DFT results

With r2SCAN, we obtain for Ag3Te2 [Ibam, orthorhombic] an electron occupation of the 4d subshell per silver atom of 9.9, a centroid of the occupied Ag 4d PDOS (EF = 0) of -4.37 eV, an electron occupation of the 5s subshell per tellurium atom of 1.9, a centroid of the occupied Te 5s PDOS (EF = 0) of -11.35 eV, an electron occupation of the 5p subshell per tellurium atom of 4.6 and a centroid of the occupied Te 5p PDOS (EF = 0) of -2.78 eV.
With r2SCAN, we obtain for Ag2AlIn [P4/mmm, tetragonal] an electron occupation of the 3p subshell per aluminum atom of 2.5 and a centroid of the occupied Al 3p PDOS (EF = 0) of -3.95 eV.
With r2SCAN, we obtain for In12PdY4 [Im-3m, cubic] an electron occupation of the 5p subshell per indium atom of 2.0 and a centroid of the occupied In 5p PDOS (EF = 0) of -3.27 eV.
With r2SCAN, we obtain for Ruddlesden–Popper Ba3O7Sn2 an electron occupation of the 2p subshell per oxygen atom of 5.2 and a centre of gravity of the occupied O 2p states with respect to the top of the valence band of -1.46 eV.
Calculations on Cl6InRb2Y [P21/c, monoclinic] with r2SCAN+rVV10 yield an electron occupation of the 4p subshell per rubidium atom of 6.0, a centre of gravity of the occupied Rb 4p states with respect to the top of the valence band of -9.85 eV, an electron occupation of the 4d subshell per yttrium atom of 1.6, an electron occupation of the 5s subshell per indium atom of 1.9, a centre of gravity of the occupied In 5s states with respect to the top of the valence band of -1.89 eV and an electron occupation of the 5p subshell per indium atom of 0.8.
With r2SCAN, we obtain for Al2Pd3PtY2 [P3m1, trigonal] an electron occupation of the 3p subshell per aluminum atom of 2.2 and a centroid of the occupied Al 3p PDOS (EF = 0) of -3.13 eV.
With r2SCAN, we obtain for AsIrY [P-62m, hexagonal] an electron occupation of the 4p subshell per arsenic atom of 3.6 and a centroid of the occupied As 4p PDOS (EF = 0) of -4.58 eV.
Calculations on Ca6PtZn5 [Cmmm] with r2SCAN yield an electron occupation of the 5d subshell per platinum atom of 9.5, a centroid of the occupied Pt 5d PDOS (EF = 0) of -2.76 eV, an electron occupation of the 3d subshell per zinc atom of 10 and a centroid of the occupied Zn 3d PDOS (EF = 0) of -7.21 eV.
Calculations on GaPd2SbSr [P4/nmm, tetragonal] with r2SCAN yield an electron occupation of the 4d subshell per palladium atom of 9.4, a centroid of the occupied Pd 4d PDOS (EF = 0) of -3.27 eV, an electron occupation of the 4s subshell per gallium atom of 1.3, a centroid of the occupied Ga 4s PDOS (EF = 0) of -6.44 eV, an electron occupation of the 4p subshell per gallium atom of 2.2 and a centroid of the occupied Ga 4p PDOS (EF = 0) of -2.72 eV.
Calculations on Al3Mg2Si2 [C2/m, monoclinic] with r2SCAN yield an electron occupation of the 3p subshell per aluminum atom of 2.3, a centroid of the occupied Al 3p PDOS (EF = 0) of -4.41 eV, an electron occupation of the 3p subshell per silicon atom of 3.4 and a centroid of the occupied Si 3p PDOS (EF = 0) of -4.13 eV.
Calculations on Eu(OH)3 (europium trihydroxide) [P63/m, hexagonal] with r2SCAN yield an electron occupation of the 1s subshell per hydrogen atom of 0.3 and a centre of gravity of the occupied H 1s states with respect to the top of the valence band of -5.45 eV.
With r2SCAN, we obtain for Sc3Ag4Al4 [Immm] an electron occupation of the 3d subshell per scandium atom of 1.9, a centroid of the occupied Sc 3d PDOS (EF = 0) of -1.70 eV, an electron occupation of the 4d subshell per silver atom of 9.7, a centroid of the occupied Ag 4d PDOS (EF = 0) of -5.48 eV, an electron occupation of the 3p subshell per aluminum atom of 2.6 and a centroid of the occupied Al 3p PDOS (EF = 0) of -2.73 eV.
With r2SCAN, we obtain for Fe4NiRh [C2/m, monoclinic] an electron occupation of the 3d subshell per iron atom of 6.6, a centroid of the occupied Fe 3d PDOS (EF = 0) of -3.17 eV, an electron occupation of the 3d subshell per nickel atom of 8.8, a centroid of the occupied Ni 3d PDOS (EF = 0) of -2.71 eV, an electron occupation of the 4d subshell per rhodium atom of 8.4 and a centroid of the occupied Rh 4d PDOS (EF = 0) of -3.30 eV.
With r2SCAN+rVV10, we obtain for Ag2HgBr3Cl [Cm] an electron occupation of the 4d subshell per silver atom of 9.9, a centre of gravity of the occupied Ag 4d states with respect to the top of the valence band of -2.35 eV, an electron occupation of the 5d subshell per mercury atom of 10, a centre of gravity of the occupied Hg 5d states with respect to the top of the valence band of -6.38 eV, an electron occupation of the 4p subshell per bromine atom of 5.5 and a centre of gravity of the occupied Br 4p states with respect to the top of the valence band of -2.62 eV.
With r2SCAN, we obtain for CeNSb [P4/nmm, tetragonal] an electron occupation of the 5d subshell per cerium atom of 1.8, a centroid of the occupied Ce 5d PDOS (EF = 0) of -3.36 eV, an electron occupation of the 4f subshell per cerium atom of 1.0, a centroid of the occupied Ce 4f PDOS (EF = 0) of -1.93 eV, an electron occupation of the 5s subshell per antimony atom of 1.7 and a centroid of the occupied Sb 5s PDOS (EF = 0) of -9.34 eV.
With r2SCAN, we obtain for AlMn4Ti5 [P4/mmm, tetragonal] an electron occupation of the 3d subshell per titanium atom of 3.0, a centroid of the occupied Ti 3d PDOS (EF = 0) of -1.76 eV, an electron occupation of the 3d subshell per manganese atom of 5.9, a centroid of the occupied Mn 3d PDOS (EF = 0) of -1.73 eV, an electron occupation of the 3p subshell per aluminum atom of 2.5 and a centroid of the occupied Al 3p PDOS (EF = 0) of -2.86 eV.
With r2SCAN, we obtain for F6KNaPb2 [P21/c, monoclinic] an electron occupation of the 2p subshell per fluorine atom of 5.7 and a centre of gravity of the occupied F 2p states with respect to the top of the valence band of -2.77 eV.
Calculations on B4Ta2Ti [Immm, orthorhombic] with r2SCAN yield an electron occupation of the 3d subshell per titanium atom of 2.9, a centroid of the occupied Ti 3d PDOS (EF = 0) of -3.24 eV, an electron occupation of the 5d subshell per tantalum atom of 3.9, a centroid of the occupied Ta 5d PDOS (EF = 0) of -3.58 eV, an electron occupation of the 2p subshell per boron atom of 2.6 and a centroid of the occupied B 2p PDOS (EF = 0) of -5.19 eV.
With r2SCAN, we obtain for BBa3O7P [P63mc, hexagonal] an electron occupation of the 2p subshell per oxygen atom of 5.2 and a centre of gravity of the occupied O 2p states with respect to the top of the valence band of -2.63 eV.
Calculations on InNi2Pt [I-4m2, tetragonal] with r2SCAN yield an electron occupation of the 3d subshell per nickel atom of 8.9, a centroid of the occupied Ni 3d PDOS (EF = 0) of -1.65 eV, an electron occupation of the 5d subshell per platinum atom of 9.1, a centroid of the occupied Pt 5d PDOS (EF = 0) of -3.63 eV, an electron occupation of the 5s subshell per indium atom of 1.2 and a centroid of the occupied In 5s PDOS (EF = 0) of -6.90 eV.
Calculations on AcCr2KO8 [P-3m1, trigonal] with r2SCAN yield an electron occupation of the 5f subshell per actinium atom of 0.4, a centre of gravity of the occupied Ac 5f states with respect to the top of the valence band of -1.78 eV, an electron occupation of the 2p subshell per oxygen atom of 4.7 and a centre of gravity of the occupied O 2p states with respect to the top of the valence band of -1.72 eV.
With r2SCAN, we obtain for Au3GeSc4 [R-3m, rhombohedral] an electron occupation of the 3d subshell per scandium atom of 1.9, a centroid of the occupied Sc 3d PDOS (EF = 0) of -2.37 eV, an electron occupation of the 5d subshell per gold atom of 9.6, a centroid of the occupied Au 5d PDOS (EF = 0) of -5.18 eV, an electron occupation of the 4s subshell per germanium atom of 1.5 and a centroid of the occupied Ge 4s PDOS (EF = 0) of -8.82 eV.
With r2SCAN, we obtain for Cu6GeZn8 [R-3, rhombohedral] an electron occupation of the 4p subshell per germanium atom of 3.6 and a centroid of the occupied Ge 4p PDOS (EF = 0) of -3.86 eV.
Calculations on Fe3PdSb8 [P2/m, monoclinic] with r2SCAN yield an electron occupation of the 5p subshell per antimony atom of 3.3 and a centroid of the occupied Sb 5p PDOS (EF = 0) of -3.27 eV.